DFT results

[PBEsol + Kubo-Greenwood] Al1 Ru1 [No. 221], random vacancies on the Al sublattice, 6% Al-site defects, equivalent to 2.8 in every 100 lattice sites, spins initialized ferromagnetically, lattice vibrations neglected, direction-averaged (remark: relaxed without spin): residual electrical resistivity of the up-spin subband alone (initial moments taken as spin up) = 34 μΩ·cm, residual electrical resistivity of the down-spin subband alone (initial moments taken as spin up) = 34 μΩ·cm